We ran r2SCAN-D4//ωB97X-D3(BJ) on the gas-phase dissociative ionization e⁻ + HfCp(NMe2)2 → Hf(NMe2)2 + Cp⁺ + 2 e⁻ (remark: not checked against measurements) and found that its thermodynamic energy threshold E$_{thr}$ at 0 K is 12.59 eV.